Formula  Space group  System  Theory  Remark  Result
CsCl-type IrAl Σ3 (110)/(114)[1-10] asymmetric tilt boundary  -  -  r2SCAN meta-GGA  -  closest Al-Al approach 2.72 Å; closest Al-Ir approach 2.46 Å; closest Ir-Ir approach 2.84 Å
β-Si<sub>3</sub>N<sub>4</sub>(0001) surface with 6.0 NH<sub>2</sub>/nm² and 6.0 NH/nm²  -  reaction N-H* + Hf(MeCp)2Me(OMe) → N-Hf(MeCp)2(OMe)* + CH4 (first ligand exchange), 1.50 nm² cell  HSE06-D3(BJ)//r2SCAN+rVV10  not checked against measurements  adsorption energy before reaction (negative if bound) -0.83 eV; energy of the separated products relative to the separated reactants -1.32 eV; reaction energy at the most stable site found, from separated reactants to separated products -1.48 eV; reaction energy excluding product desorption (separated reactants to adsorbed products) -1.51 eV; desorption energy of the gaseous product 0.19 eV
Mo in place of one Cu atom 3.7 Å below the Cu(110) surface  -  -  RPBE on rescaled rev-vdW-DF2 geometries  the same calculation in rev-vdW-DF2 missed its lab check on pure metals  formation energy of substitutional Mo on the Cu site (referenced to the elemental solids) 1.73 eV
amorphous InGaZnO<sub>4</sub> quenched at 3 K/ps  -  O atom (bonded to 2 Ga and 1 Zn; 3.94 Å from the defect) at an O vacancy holding two H (charge 0; as two H on metals; the missing O was bonded to 2 In and 1 Zn; nearest metals In at 2.0 Å, In at 2.1 Å, Zn at 2.2 Å, Ga at 2.9 Å and Zn at 3.3 Å)  LAK on r2SCAN geometries  such values missed their lab check; a learned potential made the glass; the sign means little, as η is near 1  ¹⁷O quadrupolar coupling constant C_Q -4.50 MHz
rock-salt MgO with 4 Be for Mg in 16 formula units  -  one quasi-random cell, (001) film at -1% biaxial strain, space group P1  r2SCAN+rVV10  not checked against measurements  mean distance between beryllium and its coordinating neighbours 1.592 Å; shortest bond distance involving beryllium 1.544 Å; Be-site ECoN 2.9; largest beryllium shift from the ideal position 0.93 Å; mean distance between magnesium and its coordinating neighbours 2.070 Å; shortest bond distance involving magnesium 1.957 Å
tetragonal (P42/nmc) HfO2 with Al on 6.25% of the cation sites and compensating vacancies on 1.56% of the O sites  -  clamped to the polar phase's (001) plane at +1% biaxial strain, in its own lowest orientation, one quasi-random Hf30Al2O63 cell  r2SCAN meta-GGA  the same calculation in r2SCAN+rVV10 missed its lab check; the tetragonal cell is distorted, and is tetragonal only on average  mean static dielectric constant at fixed strain 29.7; static ε^S<sub>33</sub> in the film frame, with the fourfold axis in the film plane 35.1; minimum principal value of the static relative permittivity tensor at fixed strain 19.9; median principal value of the static relative permittivity tensor, constant strain 33.3; largest principal static dielectric constant at fixed strain 35.8
ZrHfO<sub>4</sub>  Pc  Fe<sub>Hf</sub> defect, polar orthorhombic phase, Hf and Zr in alternate (001) planes, charge 0, spin 3, about C1 symmetry, nucleus: O with 1 Hf at 2.04 Å, 1 Fe at 2.07 Å and 1 Zr at 2.15 Å, 2.07 Å from the atom with the most spin  HSE06 hybrid DFT  a lower, rearranged state exists  ¹⁷O hyperfine coupling (A<sub>xx</sub> + A<sub>yy</sub> + A<sub>zz</sub>)/3 -10.9 MHz; A<sub>dip</sub>(¹⁷O) (A∥ = A<sub>iso</sub> + 2A_dip) -2.33 MHz; ¹⁷O quadrupole coupling constant -1.50 MHz; η 0.47; Voronoi spin population of the atom 0.167 electrons; s-orbital spin population in the atom's PAW sphere 0.009 electrons
added K atom in a-WO<sub>3</sub>  -  Fermi level at mid-gap  r2SCAN meta-GGA  not checked against measurements; a learned potential made the glass  q of the most stable charge state 1 e